Simulation summary

Lu₂AgP₂O in C2/m, No. 12 by MACE-MPA-0 (machine-learned potential) -> V/N 17.8 Å3/atom
Mn5Si in Cmmm, at 6 GPa by DFT (PBEsol) -> lowest Γ-point phonon frequency excluding acoustic modes (imaginary reported as negative) 144.2 cm-1
NiF3 in Pm-3m by DFT (r2SCAN) -> total magnetic moment per atom 0.25 μB per atom
Al₂SeSCl₂ in P1̄, No. 2 by HSE06+D3 -> cell parameter a 7.336 Å, lattice parameter b 7.553 Å, lattice parameter c 7.430 Å, calculated density 2.463 g/cm3, avg. NN distance r_NN 2.178 Å